Calculated properties

gaseous PO2(OH), name: hydroxodioxophosphorus / binary-encounter-Bethe (BEB) theory on Hartree-Fock orbitals with an ωB97M-V threshold (remark: not checked against measurements) / total electron-impact ionization cross section Q$_{ion}$(15 eV) 0.267 Å² / total electron-impact ionization cross section Q$_{ion}$(20 eV) 1.25 Å² / total electron-impact ionization cross section Q$_{ion}$(30 eV) 3.34 Å² / total electron-impact ionization cross section Q$_{ion}$(50 eV) 5.48 Å² / total electron-impact ionization cross section Q$_{ion}$(70 eV) 6.29 Å² / total electron-impact ionization cross section Q$_{ion}$(100 eV) 6.54 Å²
gaseous GeF3Br, name: bromotrifluorogermane / binary-encounter-Bethe (BEB) theory on Hartree-Fock orbitals with an ωB97M-V threshold (remark: not checked against measurements) / total electron-impact ionization cross section Q$_{ion}$(15 eV) 0.576 Å² / total electron-impact ionization cross section Q$_{ion}$(20 eV) 1.86 Å² / total electron-impact ionization cross section Q$_{ion}$(30 eV) 4.57 Å² / total electron-impact ionization cross section Q$_{ion}$(50 eV) 7.21 Å² / total electron-impact ionization cross section Q$_{ion}$(70 eV) 8.11 Å² / total electron-impact ionization cross section Q$_{ion}$(100 eV) 8.32 Å²